{"formula": "tetragonal cesium rhodium sulfide CsRh2S2", "sg": "I4/mmm, No. 139", "xc": "GGA-PBE", "mean atomic volume [Å³/atom]": 23.2}
{"formula": "rhombohedral magnesium gallium boride MgGaB3", "sg": "R-3m, No. 166", "xc": "r²SCAN", "mean atomic volume [Å³/atom]": 10.2}
{"formula": "orthorhombic lutetium bismuth oxide LuBiO4", "sg": "Cmmm, No. 65", "xc": "HSE", "calculated lowest direct bandgap [eV]": 1.60}
{"formula": "tetragonal La-Mg-Pd compound La2MgPd2", "sg": "P4/mbm, No. 127", "xc": "r²SCAN", "magnetic moment [Bohr magnetons per atom]": 0.00}
{"formula": "monoclinic Sr2CaTeO6", "sg": "C2/m, No. 12", "xc": "HSE", "calculated lowest direct bandgap [eV]": 5.48}
{"formula": "NdOCl", "sg": "P4/nmm", "xc": "r²SCAN", "remark": "4f moments left out", "magnetic moment [Bohr magnetons per atom]": 0.00}
{"formula": "PbFCl-type calcium hydride chloride", "xc": "r²SCAN+rVV10", "crystal density [g/cm^3]": 2.59, "E_hull (compound itself excluded from the hull) [meV per atom]": -42, "cohesive energy of the solid [eV per atom]": 3.76, "measured": "density 2.45 g/cm³ (PbClF type, 298 K)"}
{"formula": "ZnTe, doped with 10^20.2 cm⁻³ P and 10^17 cm⁻³ Cl, grown at 400 °C with anion share 0.3", "xc": "VASP (PBEsol)", "log₁₀ of the hole density in cm⁻³": 20.20, "log10 of the compensating charge density in e/cm³": 15.94, "dopant chemical potential relative to saturation [eV]": 0.340}
{"formula": "MgCl2", "sg": "P42/nmc", "xc": "r²SCAN+rVV10", "crystal density [g/cm^3]": 2.06, "cohesive energy of the solid [eV per atom]": 3.59, "measured": "MgCl2 (R-3m): cohesive energy 247 kcal/mol (total bonding energy per mole of formula units); MgCl2 (hexagonal, R-3m): density 2.325 g/cm³ (observed)"}
{"formula": "Si–CH2–Si(O)(O) dimer capped with H2N– (left) and –F (right) at a strain of +1.5%", "xc": "Quantum ESPRESSO (PBE, equivalent core)", "O 1s XPS peak shift [eV]": 0.02, "Si 2p chemical shift for the right-hand atom [eV]": 3.77}
{"formula": "brownmillerite-type C2A", "xc": "r²SCAN", "crystal density [g/cm^3]": 3.50, "E_hull (compound itself excluded from the hull) [meV per atom]": -2, "cohesive energy of the solid [eV per atom]": 6.15, "measured": "density 3480 kg/m³ (orthorhombic, prepared at 2500 MPa, X-ray density)"}
{"formula": "monoclinic PbSiF8", "sg": "C2/m, No. 12", "xc": "HSE06+D3", "magnetic moment [Bohr magnetons per atom]": 0.00}
{"formula": "Rb2P2S6", "sg": "Immm", "xc": "r²SCAN+rVV10", "mean atomic volume [Å³/atom]": 26.6}
{"formula": "tetragonal calcium gold silicide CaAu2Si2", "sg": "I4/mmm, No. 139", "case": "(101)-oriented surface", "xc": "r²SCAN", "surface energy [J m⁻²]": 0.93}
{"formula": "NdCuO2", "sg": "P63/mmc", "xc": "r²SCAN", "Wulff-shape surface energy Σγ_hkl A_hkl/ΣA_hkl [J m⁻²]": 0.89, "area fraction of the dominant facet family in the Wulff shape [%]": 47, "flatness of the Wulff construction": 1, "particle elongation (Gibbs–Wulff construction)": 1.6, "equilibrium crystal shape (ECS) sphericity Ψ": 0.91, "5 nm particle formation energy [eV per atom]": -2.309}
{"formula": "tetragonal hafnium nitride Hf4N5", "sg": "I4/m, No. 87", "xc": "r²SCAN", "crystal density [g/cm^3]": 11.53, "E_hull (compound itself excluded from the hull) [meV per atom]": 33, "cohesive energy of the solid [eV per atom]": 7.34, "density of states at the Fermi level [per eV per atom]": 0.16}